Simulation summary

When B2C4La (C2/c, monoclinic) is calculated with DFT (PBEsol), the share of the other modes' expansion at 300 K that stiffening modes cancel, by PBEsol is 0.0 %.
When CsLiBrCl (P4/nmm) is calculated with DFT (PBEsol), the share of the other modes' expansion at 300 K that stiffening modes cancel, by PBEsol is 0.0 % and the adiabatic warming under pressure at 300 K by PBEsol is 35.4 K/GPa.